First-principles data

Within rev-vdW-DF2, the B_Ni defect 1.7 Å beneath the Ni/Si-terminated (111) surface of NiSi (axis convention b < a < c, B relaxes away from the substitutional site) is found to have a height of the boron atom over the uppermost atoms of the pristine surface of -0.26 Å, a B off-centering distance of 2.25 Å, a nearest-neighbor B–Si distance of 2.04 Å, a nearest-neighbor B–Ni distance of 2.06 Å, an AIM atomic charge q_B of -0.98 e and a maximum host-atom displacement of 0.33 Å. Within r2SCAN+rVV10 with HSE06 band edges, B at an interstitial site in cubic InP [F4̄3m, cubic] (remark: a lower state may be missing; unreliable, as a larger cell changes the relaxation energy greatly) is found to have a Franck-Condon shift dFC for capture of an electron by a center of charge +3 of 0.15 eV and an average phonon energy for electron capture in charge state +3 of 24 meV. Within r²SCAN, N at an interstitial site in monoclinic HfO₂ [P2₁/c, monoclinic] (charge state +3) (remark: such values missed their lab check, which had only other elements; the frozen core may make Hf's shifts 10 to 20% too large) is found to have a Hf 4f initial-state CLS (binding-energy scale, perfect-crystal reference) of one atom at a distance of 2.5 Å from the defect centre of 0.58 eV, a Hf 4f initial-state CLS (binding-energy scale, perfect-crystal reference) of one atom at a distance of 2.7 Å from the defect centre of 1.03 eV, a Hf 4f initial-state CLS (binding-energy scale, perfect-crystal reference) of one atom at a distance of 2.9 Å from the defect centre of 0.76 eV, a Hf 4f initial-state CLS (binding-energy scale, perfect-crystal reference) of one atom at a distance of 3.0 Å from the defect centre of 0.77 eV and an initial-state Hf 4f BE shift vs. the perfect crystal (avg. of 2 atoms, 3.3 Å from defect center) of 0.86 eV. Within HSE06 on r2SCAN geometries, an O atom (bonded to 1 In and 2 Ga; to 1 In, 2 Ga and 1 Zn without the defect; 3.16 Å from the defect) at interstitial H (charge -1; as a hydroxyl; nearest metals Zn at 2.5 Å, Ga at 2.5 Å, In at 2.7 Å, In at 2.8 Å and Ga at 3.0 Å) in amorphous In-Ga-Zn oxide (In:Ga:Zn = 3:2:1) (remark: such values missed their lab check; a learned potential made the glass; metals trap two of the electrons, and in HSE06 such forms are almost never as stable as charge +1) is found to have a ¹⁷O quadrupole coupling C_Q (eQV_zz/h) of 5.31 MHz. Within DD-r2SCAN, F replacing C next to N replacing C in 4H-SiC (global-minimum configuration found for each charge state) (remark: the pair may not be bound; not checked against measurements) is found to have a transition level ε(2+/0) measured from the VBM of 2.37 eV, a rate of change with pressure of ET − EV for the (+2/0) level of 12 meV/GPa and a ∂(E_CBM − ε(+2/0))/∂P of -9 meV/GPa. Within HSE06-D3(BJ)//r2SCAN+rVV10 with a CCSD(T) cluster correction, the etch step (*O)3Si(CH3) + H2O(g) → (*O)2Si(CH3)(OH) + *OH (H2O breaking the Si-O back bond) on a-SiO₂ surface at a coverage of 4.1 Si-CH₃ nm⁻² (at the Si atom initially coordinated to three O at 1.62, 1.64 and 1.67 Å and one C at 1.85 Å, breaking the 1.62 Å bond, 1.45 nm² supercell) (remark: not checked against measurements; one patch of a glass that a learned potential made; one site of one small amorphous model) is found to have an energy of adsorption before reaction (negative = favourable) of -0.33 eV. Within LC-ωPBE-D3(BJ)/SMD//B3LYP-D4, the aqueous reaction of H₃PO₄ with Si(NHSiH₃)(NH₂)₂–NHSiH₃ (a molecular model of silicon nitride) to cleave the Si–N linkage (with 3 extra explicit water molecules and 1 M etchant, via an associative route) (remark: this method missed its lab check; the change with temperature is unreliable; probably overstates the barrier, as another protonated group would leave first; ωB97M-V's Si-N barriers are far below those from measured etch rates) is found to have a common logarithm of the transition-state theory (TST) rate per bond per second in 1 molar etchant at 80 °C of 5.4 and a common logarithm of the transition-state theory (TST) rate per bond per second in 1 molar etchant at 160 °C of 6.5. P replacing Si in CoSi [P2₁3, cubic] was studied in RPBE + defect scattering theory (remark: not checked against measurements; only the initial slope, as a whole at.% may add far less; may not be converged with the cell's size), where its residual resistivity per atomic percent in the dilute limit equals 43.1 μΩ cm per at.%.